Cu6SbAsS8 in P-42m by r²SCAN -> density 4.62 g/cm³, energy above competing phases 21 meV/atom, cohesive energy 3.57 eV/atom
Ti₆RhGa in P4/mmm, tetragonal by r²SCAN -> density 5.93 g/cm³, energy above competing phases 77 meV/atom, cohesive energy 4.89 eV/atom, states at Fermi level 1.22 per eV per atom
Mn₅Sc₃Ti₄O₁₆ in Pm, monoclinic by r²SCAN -> density 4.36 g/cm³, energy above competing phases 53 meV/atom, cohesive energy 6.23 eV/atom
HfIn2SiTe in P4/nmm by r²SCAN+rVV10 -> density 8.13 g/cm³, energy above competing phases 75 meV/atom, cohesive energy 4.31 eV/atom, states at Fermi level 0.28 per eV per atom
KNa3Pd4P8 in P-1 by r²SCAN -> density 4.48 g/cm³, cohesive energy 3.47 eV/atom
TlLaMo₂O₈ in I4̄, tetragonal by r²SCAN -> density 5.97 g/cm³, cohesive energy 5.74 eV/atom
CuGaAlO₃(OH) in Pmn2₁, orthorhombic by r²SCAN+D4 -> density 5.08 g/cm³, energy above competing phases 30 meV/atom
Ti7C6 in R-3 by GGA-PBEsol -> density 4.86 g/cm³, energy above competing phases -8 meV/atom, states at Fermi level 0.21 per eV per atom
LiHg₂ in P6/mmm, hexagonal by r²SCAN -> density 10.56 g/cm³, energy above competing phases 35 meV/atom, cohesive energy 1.08 eV/atom, states at Fermi level 0.30 per eV per atom
Ruddlesden-Popper Sr₂TiO₄ in I4/mmm, tetragonal, no spin by r²SCAN -> density 5.01 g/cm³, cohesive energy 6.15 eV/atom [lab value: Sr2TiO4 (I4/mmm): density = 4.7 g/cm³]
Mg₂ZnO₃ in I4/mmm, tetragonal by r²SCAN -> density 4.75 g/cm³, energy above competing phases 32 meV/atom, cohesive energy 4.73 eV/atom
Li₂TbYTe₄ in Cm, monoclinic by r²SCAN+rVV10 -> density 5.61 g/cm³, energy above competing phases 27 meV/atom
CaTi₅O₁₁ in Pnma, orthorhombic by r²SCAN -> density 3.75 g/cm³, energy above competing phases 1 meV/atom, cohesive energy 6.70 eV/atom
Ni₂Pd₅ in P3̄, trigonal by r²SCAN -> density 11.00 g/cm³, energy above competing phases 12 meV/atom, cohesive energy 4.27 eV/atom, states at Fermi level 0.69 per eV per atom
LiB₁₈N₁₈ in P3̄m1, trigonal, no spin by r²SCAN+D4 -> density 2.29 g/cm³
Heusler ScCu2In in Fm-3m by r²SCAN -> density 7.40 g/cm³, energy above competing phases 9 meV/atom, cohesive energy 3.91 eV/atom, states at Fermi level 0.36 per eV per atom
Co4Ge3Sb6Se3 in R-3 by r²SCAN+rVV10 -> density 7.18 g/cm³, energy above competing phases 43 meV/atom, cohesive energy 3.77 eV/atom
Hf₇AsO₁₆ in P1, triclinic by r²SCAN -> density 9.75 g/cm³, energy above competing phases 76 meV/atom, cohesive energy 7.29 eV/atom
Hf₂Pb₂B in R3̄m, rhombohedral, no spin by r²SCAN -> density 12.03 g/cm³, cohesive energy 5.28 eV/atom, states at Fermi level 0.292 per eV per atom
Na2YBiTe4 in P2/m by r²SCAN+rVV10 -> density 5.58 g/cm³, energy above competing phases 6 meV/atom, cohesive energy 3.50 eV/atom
Zn4In3Ga3As6Te4 in P1 by r²SCAN+rVV10 -> density 5.59 g/cm³, energy above competing phases 42 meV/atom, cohesive energy 3.02 eV/atom
EuY7Si7O24(PO4) in P1 by r²SCAN -> density 4.18 g/cm³, energy above competing phases 35 meV/atom, cohesive energy 6.74 eV/atom
Y₂Te₃ in R3̄m, rhombohedral by vdW-DF3-opt2 -> density 5.52 g/cm³
CsHf8N10 in P21/m by r²SCAN+rVV10 -> density 10.32 g/cm³, cohesive energy 7.22 eV/atom, states at Fermi level 0.14 per eV per atom